DFT results

Crystal; Symmetry; Method; Mean atomic volume [Å3/atom]
tetragonal As2 Ni4 Yb1; P42/mnm; DFT (r2SCAN); 13.7
monoclinic Bi2 Mg1 S4; C2/m; r2SCAN+rVV10; 25.7